First-principles data

We ran OFR2 on a (10-10)-oriented F6 Na2 Th1 surface (space group P321) (20.7 Å thick film) and found that its calculated Eg^dir is 6.697 eV.